Q: What does DFT (r2SCAN) give for the (11-23) surface of HoScB4 in P6/mmm?
A: The surface energy σ is 2.41 J/m2.